DFT results

Calculations on Ag7Nb8O24 (space group Pm) with r2SCAN yield an atomic volume of 12.4 Å³/atom.

With r2SCAN, we obtain for rhombohedral Ti4Ru3 (space group R-3) a magnetic moment of 0.00 μB per atom.

With r2SCAN, we obtain for tetragonal La2ON (space group P4/mmm) a K0 of 134 GPa.

Calculations on monoclinic Li3CaLuSiN4 (space group P2_1/m) with r2SCAN yield a K0 of 118 GPa.

With r2SCAN, we obtain for MgFeIr2 (space group Fm-3m) a maximum local moment m_max of 3.42 μB, a volume magnetization μ0M of 0.88 T, an absolute spin polarisation at the Fermi level of 52 % and an energy change from FM to the most stable non-FM ordering of 33 meV per magnetic atom.

Calculations on rhombohedral double perovskite Ba2BiTaO6 with the study of doping limits (r2SCAN, against HSE06's band edges) yield a VBM-referenced Fermi energy at the hole-doping limit of 0.54 eV.

With r2SCAN, we obtain for monoclinic Cr2Te4O11 (space group P2_1) a formation energy from the elements of -1.47 eV/atom.

With r2SCAN, we obtain for monoclinic Zr5AsP3 (space group Cm) an atomic volume of 20.2 Å³/atom.